Calculated properties

the gas-phase proton-transfer reaction MoCl$_{4}$F + HF → MoCl$_{3}$F$_{2}$ + HCl was studied in ωB97X-D3(BJ), where its Mo–F internuclear separation for the new bond in the first-listed product equals 1.80 angstrom, its first-product Mayer bond order for the newly created Mo–F bond equals 0.99, its first product's Hirshfeld charge on molybdenum equals 0.84 e, its newly formed H–Cl bond distance in product 2 equals 1.28 angstrom and its MBO(H–Cl) for the new bond in the second product equals 0.99.
the MoF$_{5}$ + SiH(CH$_{3}$)$_{3}$ → MoHF$_{4}$ + SiF(CH$_{3}$)$_{3}$ ligand-exchange transition state in the gas phase (on the S = 1/2 spin surface) was studied in ωB97X-V, where its interatomic distance R(Mo-F) of the cleaving bond equals 2.00 angstrom, its order of the breaking molybdenum-fluorine bond from Mayer analysis equals 0.48, its interatomic distance R(Si-H) of the cleaving bond equals 1.77 angstrom, its order of the breaking silicon-hydrogen bond from Mayer analysis equals 0.31, its incipient Mo–H bond distance equals 1.76 angstrom and its Mayer bond order of the forming Mo-H bond equals 0.62.
Within ωB97X-D3(BJ), the reactant complex of the gas-phase ligand exchange MoO2F2 + SiH(CH3)3 → MoH(O)2F + SiF(CH3)3 (singlet) is found to have a r_Mo–F (bond cleaved in the reaction) of 1.86 angstrom, a Mayer bond order (MBO) of the Mo–F bond cleaved during the reaction of 0.79, a r_Si–H (bond cleaved in the reaction) of 1.51 angstrom, a Mayer bond order (MBO) of the Si–H bond cleaved during the reaction of 0.77, a Mo–H separation for the bond created by the reaction of 2.31 angstrom and a Mayer bond order of the new Mo–H bond made by the reaction of 0.17.